DFT results

Compound, Symmetry, System, Method, Result
In2AlGaP4, Cm, "(010) facet, 10.1 Å film", r2SCAN meta-GGA, electron affinity χ 4.20 eV
HfZr2TiN2, Amm2, "(010) facet, 7.7 Å film", vdW-DF-C09, E_vac − EF 2.79 eV